First-principles data

compound  symmetry  case  theory  remark  top zone-centre optical mode [cm⁻¹]
monoclinic Ca2Mg4PBi3  Cm  -  PET-MAD-S 1.6+D3(BJ) (machine-learned potential)  without LO-TO splitting  300
orthorhombic GeSi2C2Sn  Imm2  -  MACE-MPA-0 (machine-learned potential)  without LO-TO splitting  680
PbGeO2  P4mm  -  rev-vdW-DF2  without LO-TO splitting  429
hexagonal ReB2  P63/mmc  -1% uniaxial strain along [1-100]  GGA-PBEsol  without LO-TO splitting  803